Task: estimate the vdW-DF3-opt2 result for tetragonal NbTa₃ in #131.
Answer: mean density of states in a window of roughly ±0.2 eV centred on E_F 1.105 states/eV per atom

Q: What does r2SCAN meta-GGA give for cubic ZrZnGa in #216?
A: The mean density of states in a window of roughly ±0.2 eV centred on E_F is 0.499 states/eV per atom, the average band velocity magnitude at E_F is 5.160 10⁵ m/s, the free-carrier plasma energy averaged over all directions is 4.397 eV and the direction-averaged resistivity scaling figure of merit (ρ_0λ) is 13.53 10⁻¹⁶ Ω m².

Task: estimate the r2SCAN meta-GGA result for tetragonal MoCo₂B₂ in #139 (on the lattice of NbCo2B2).
Answer: mean density of states in a window of roughly ±0.2 eV centred on E_F 0.580 states/eV per atom, free-carrier plasma energy averaged over all directions 4.967 eV, unscreened plasma energy in the basal plane 4.103 eV, unscreened plasma frequency along c 6.352 eV, direction-averaged resistivity scaling figure of merit (ρ_0λ) 8.396 10⁻¹⁶ Ω m² and (ρλ)_ab 11.60 10⁻¹⁶ Ω m²

Q: What does HSE06 hybrid DFT give for Ti3NbN4 in I4/mmm?
A: The mean density of states in a window of roughly ±0.2 eV centred on E_F is 0.350 states/eV per atom.

Task: estimate the rMS-RPBEl result for θ-Al2Cu in I4/mcm.
Answer: mean density of states in a window of roughly ±0.2 eV centred on E_F 0.344 states/eV per atom

Q: What does N12 give for cubic MgY₂Ag in #225?
A: The mean density of states in a window of roughly ±0.2 eV centred on E_F is 1.413 states/eV per atom, the average band velocity magnitude at E_F is 2.345 10⁵ m/s, the G_VRH is 21.37 GPa, the Young's modulus (Voigt–Reuss–Hill average) is 56.16 GPa, the elastic modulus C11 is 66.66 GPa and the elastic modulus C12 is 42.31 GPa.

Q: What does r2SCAN meta-GGA give for orthorhombic WPdCu in #63?
A: The mean density of states in a window of roughly ±0.2 eV centred on E_F is 0.595 states/eV per atom.

Task: estimate the r2SCAN meta-GGA result for tetragonal EuCa₃Zn₂ in #99.
Answer: mean density of states in a window of roughly ±0.2 eV centred on E_F 0.812 states/eV per atom, degree of spin polarisation around E_F 24.52 %, G_VRH 17.67 GPa, Young's modulus (Voigt–Reuss–Hill average) 42.95 GPa, elastic modulus C11 50.03 GPa and elastic modulus C12 12.02 GPa

Task: estimate the rVV10 result for Au2Ag3 in I4/mmm (at 3 GPa).
Answer: mean density of states in a window of roughly ±0.2 eV centred on E_F 0.271 states/eV per atom

Task: estimate the HSE06 hybrid DFT result for rhombohedral Ga₂N in #166.
Answer: mean density of states in a window of roughly ±0.2 eV centred on E_F 0.160 states/eV per atom

Task: estimate the DFT (PBEsol) result for hexagonal ZrPtAl in #189.
Answer: mean density of states in a window of roughly ±0.2 eV centred on E_F 0.443 states/eV per atom

Q: What does HSE06 hybrid DFT give for trigonal AgAuTe₂ in #156?
A: The mean density of states in a window of roughly ±0.2 eV centred on E_F is 0.578 states/eV per atom and the average band velocity magnitude at E_F is 6.088 10⁵ m/s.

Task: estimate the r2SCAN meta-GGA result for CaNiBN in P4/nmm.
Answer: mean density of states in a window of roughly ±0.2 eV centred on E_F 0.144 states/eV per atom, G_VRH 78.89 GPa, Young's modulus (Voigt–Reuss–Hill average) 198.7 GPa, elastic modulus C11 219.6 GPa, elastic modulus C12 101.2 GPa and elastic modulus C13 90.74 GPa

Task: estimate the BLYP result for MgRhSi in P-62m.
Answer: mean density of states in a window of roughly ±0.2 eV centred on E_F 0.399 states/eV per atom

Task: estimate the DFT (PBEsol) result for cubic ScIr₂In in #225.
Answer: mean density of states in a window of roughly ±0.2 eV centred on E_F 0.195 states/eV per atom, average band velocity magnitude at E_F 4.212 10⁵ m/s, free-carrier plasma energy averaged over all directions 2.755 eV and direction-averaged resistivity scaling figure of merit (ρ_0λ) 45.57 10⁻¹⁶ Ω m²

Task: estimate the DFT-LDA result for cubic Hf₃ZrCN₃ in #221.
Answer: mean density of states in a window of roughly ±0.2 eV centred on E_F 0.276 states/eV per atom